Computed values

[La(C₆H₄O₂)(H₂O)₇]+ in aqueous media, capped square antiprismatic, singlet, ligand bound by 2 phenolic O; ligand, in any protonation state: catecholate; B3LYP-D4/C-PCM with no outer waters; shortest bond length from La to the ligand's phenolic O 2.473 Å; longest bond length from La to the ligand's phenolic O 2.512 Å; shortest bond length from La to water 2.661 Å; longest bond length from La to water 2.803 Å